First-principles data

PET-OMAD-S (machine-learned potential) run on HfTa4C4 in I4/m, #87 finished: stiffness matrix element C44 = 99.55 GPa, Γ-point frequency of the computational cell's topmost phonon branch = 677.0 cm-1, Poisson's ratio (Hill) = 0.263, polycrystalline longitudinal elastic wave velocity v_l = 5.415 km/s, speed of sound (shear waves, polycrystal) = 3.072 km/s, θ_D from elastic constants = 441.1 K
MACE-MPA-0 (machine-learned potential) run on Y8SnSb3Te4 in R-3m, #166 finished: stiffness matrix element C44 = 46.82 GPa, Poisson's ratio (Hill) = 0.260
PET-OMAD-S (machine-learned potential) run on WRu2Ga in P4/mmm, #123 finished: stiffness matrix element C44 = 148.9 GPa, Poisson's ratio (Hill) = 0.327, polycrystalline longitudinal elastic wave velocity v_l = 5.456 km/s, speed of sound (shear waves, polycrystal) = 2.764 km/s, θ_D from elastic constants = 383.6 K
r²SCAN run on Y2Co3Rh in R-3m, #166 (remark: not the ground state; doubtful) finished: stiffness matrix element C44 = 28.59 GPa, Γ-point frequency of the computational cell's topmost phonon branch = 263.9 cm-1, Poisson's ratio (Hill) = 0.364, polycrystalline longitudinal elastic wave velocity v_l = 4.669 km/s, speed of sound (shear waves, polycrystal) = 2.160 km/s, θ_D from elastic constants = 286.1 K
SevenNet-0 (machine-learned potential) run on La2LuScO6 in P-6m2, #187 finished: stiffness matrix element C44 = 65.87 GPa, Poisson's ratio (Hill) = 0.324, polycrystalline longitudinal elastic wave velocity v_l = 5.843 km/s, speed of sound (shear waves, polycrystal) = 2.984 km/s, θ_D from elastic constants = 396.6 K
PET-OMat-S (machine-learned potential) run on Ti4ZnGe7 in I-4m2, #119 finished: stiffness matrix element C44 = 72.20 GPa, Poisson's ratio (Hill) = 0.244
PET-OMAD-S (machine-learned potential) run on Rh3Zn2Sb in P-3m1, #164 finished: stiffness matrix element C44 = 38.83 GPa, Poisson's ratio (Hill) = 0.379, polycrystalline longitudinal elastic wave velocity v_l = 4.707 km/s, speed of sound (shear waves, polycrystal) = 2.077 km/s, θ_D from elastic constants = 287.9 K
MACE-MPA-0 (machine-learned potential) run on LaSc2In3 in P4/mmm finished: stiffness matrix element C44 = 41.16 GPa, Poisson's ratio (Hill) = 0.353
PET-OMAD-S (machine-learned potential) run on TaNbC2 in R3m, #160 finished: stiffness matrix element C44 = 181.7 GPa, Poisson's ratio (Hill) = 0.241, polycrystalline longitudinal elastic wave velocity v_l = 6.971 km/s, speed of sound (shear waves, polycrystal) = 4.074 km/s, θ_D from elastic constants = 601.6 K
PET-OMat-S (machine-learned potential) run on BeHg4Se5 in I-4, #82 finished: stiffness matrix element C44 = 26.20 GPa, Poisson's ratio (Hill) = 0.326
PET-MAD-S 1.6 (machine-learned potential) run on BaAg2GaSn in P4/nmm, #129 finished: stiffness matrix element C44 = 24.55 GPa, Poisson's ratio (Hill) = 0.323
EAM (force field) run on Ni4Al in I4/m, #87 finished: stiffness matrix element C44 = 123.1 GPa, Poisson's ratio (Hill) = 0.331, polycrystalline longitudinal elastic wave velocity v_l = 5.721 km/s, speed of sound (shear waves, polycrystal) = 2.878 km/s, θ_D from elastic constants = 432.2 K
MACE-MPA-0 (machine-learned potential) run on LaZn3Si in Fmm2 finished: stiffness matrix element C44 = 59.40 GPa, Poisson's ratio (Hill) = 0.247, polycrystalline longitudinal elastic wave velocity v_l = 4.656 km/s, speed of sound (shear waves, polycrystal) = 2.697 km/s, θ_D from elastic constants = 332.7 K
SevenNet-l3i5 (machine-learned potential) run on BaPtO3 in P6_3mc, #186 finished: stiffness matrix element C44 = 9.71 GPa, Poisson's ratio (Hill) = 0.342
GGA-PBEsol run on NbMo in Pm-3m finished: stiffness matrix element C44 = 68.09 GPa, Poisson's ratio (Hill) = 0.330, polycrystalline longitudinal elastic wave velocity v_l = 6.032 km/s, speed of sound (shear waves, polycrystal) = 3.039 km/s, θ_D from elastic constants = 400.5 K; vs experimental value: Nb0.5Mo0.5 (alloy, bcc, Im-3m): Debye temperature 380 K (calorimetric)
HSE06 run on CsKO8Cl2 in R-3m, #166 finished: stiffness matrix element C44 = 8.58 GPa, Poisson's ratio (Hill) = 0.353, polycrystalline longitudinal elastic wave velocity v_l = 2.854 km/s, speed of sound (shear waves, polycrystal) = 1.360 km/s, θ_D from elastic constants = 174.1 K
PET-OMAD-S (machine-learned potential) run on Pt7Zn2 in P-31m finished: stiffness matrix element C44 = 48.46 GPa, Γ-point frequency of the computational cell's topmost phonon branch = 199.1 cm-1, Poisson's ratio (Hill) = 0.364, polycrystalline longitudinal elastic wave velocity v_l = 4.119 km/s, speed of sound (shear waves, polycrystal) = 1.905 km/s, θ_D from elastic constants = 261.3 K
PET-MAD-S 1.6 (machine-learned potential) run on Sr2PtSn6 in P-3m1, #164 finished: stiffness matrix element C44 = 16.84 GPa, Poisson's ratio (Hill) = 0.327, polycrystalline longitudinal elastic wave velocity v_l = 2.921 km/s, speed of sound (shear waves, polycrystal) = 1.483 km/s, θ_D from elastic constants = 164.6 K
PET-OMat-S (machine-learned potential) run on BaRh2In in P6_3/mmc, #194 finished: stiffness matrix element C44 = 8.23 GPa, Poisson's ratio (Hill) = 0.339, polycrystalline longitudinal elastic wave velocity v_l = 3.488 km/s, speed of sound (shear waves, polycrystal) = 1.723 km/s, θ_D from elastic constants = 192.5 K
MACE-MPA-0 (machine-learned potential) run on FeIr2 in P-3m1 finished: stiffness matrix element C44 = 121.5 GPa, Poisson's ratio (Hill) = 0.274, polycrystalline longitudinal elastic wave velocity v_l = 5.231 km/s, speed of sound (shear waves, polycrystal) = 2.918 km/s, θ_D from elastic constants = 404.0 K
SevenNet-l3i5 (machine-learned potential) run on Ir2PdSn4 in R-3m finished: stiffness matrix element C44 = 23.09 GPa, Poisson's ratio (Hill) = 0.402, polycrystalline longitudinal elastic wave velocity v_l = 3.450 km/s, speed of sound (shear waves, polycrystal) = 1.396 km/s, θ_D from elastic constants = 169.9 K
MACE-MPA-0+D3(BJ) (machine-learned potential) run on SrTaNO2 in I4cm, #108 finished: stiffness matrix element C44 = 105.5 GPa, Γ-point frequency of the computational cell's topmost phonon branch = 926.6 cm-1, Poisson's ratio (Hill) = 0.240, polycrystalline longitudinal elastic wave velocity v_l = 6.228 km/s, speed of sound (shear waves, polycrystal) = 3.642 km/s, θ_D from elastic constants = 508.0 K
PET-MAD-S 1.6 (machine-learned potential) run on WSiC2 in R3m finished: stiffness matrix element C44 = 7.98 GPa, Poisson's ratio (Hill) = 0.408
GGA-PBEsol run on La3MnGaS7 in P6_3, #173 (remark: not the ground state) finished: stiffness matrix element C44 = 35.66 GPa, largest local spin magnetic moment μ_spin = 4.177 μB, Poisson's ratio (Hill) = 0.290, polycrystalline longitudinal elastic wave velocity v_l = 4.600 km/s, speed of sound (shear waves, polycrystal) = 2.501 km/s, θ_D from elastic constants = 296.3 K